Computed values

With r2SCAN-D4//PBE0-D3(BJ), we obtain for the gas-phase reaction InH2(NEtMe) → InH + HNEtMe (remark: not checked against measurements) a heat of reaction at 298 K (ΔH, negative if exothermic) of 33.6 kJ/mol.